DFT results

The (11-20) surface of Mg3Au2Ag2 [R-3m] (9.2 Å film) was studied in DFT-PBEsol, where its surface energy equals 1.00 J/m².

Within DFT-HSE06, the (100) face of Y2Mo2Ge2C [C2/m] (4.6 Å film) (remark: doubtful: it includes the strain energy of another functional's geometry) is found to have a surface energy of 2.39 J/m².

The (0001) face of VRh3 [P6_3/mmc] (10.7 Å film) was studied in DFT (LDA) (remark: doubtful: it includes the strain energy of another functional's geometry), where its surface energy equals 2.94 J/m².

The (001) face of plutonium dodecaboride [Fm-3m] (7.4 Å film) was studied in DFT-PBEsol, where its surface energy equals 4.12 J/m².

The (001) face of titanium(IV) selenide [Fd-3m] (12.6 Å film) was studied in r²SCAN+SOC (remark: doubtful: it includes the strain energy of another functional's geometry), where its surface energy equals 0.39 J/m².

The (010) face of BaMg2S3 [Immm] (12.9 Å film) was studied in DFT-HSE06, where its surface energy equals 0.43 J/m².

Within PET-OMAD-S+D3(BJ) (machine-learned potential), the (100) surface of Ba3SiCl2 [Immm] (4.7 Å film) is found to have a surface energy of 0.60 J/m².

Within DFT-PBEsol, the (100) face of Nb2Te3 [C2/m] (12.4 Å film) is found to have a surface energy of 0.16 J/m².

The (100) face of Pt3Cu4 [C2/m] (10.4 Å film) was studied in DFT-PBEsol, where its surface energy equals 1.97 J/m².

The (100) face of Cd4ZnS4Se [Imm2] (8.1 Å film) was studied in DFT-HSE06, where its surface energy equals 0.37 J/m².

The (110) face of LaPtGeSi [P2_1/m] (9.0 Å film) was studied in DFT-r2SCAN, where its surface energy equals 1.34 J/m².

Within PET-OMat-S (machine-learned potential), the (11-20) surface of SrLaPt2As2 [P-3m1] (6.4 Å film) is found to have a surface energy of 0.95 J/m².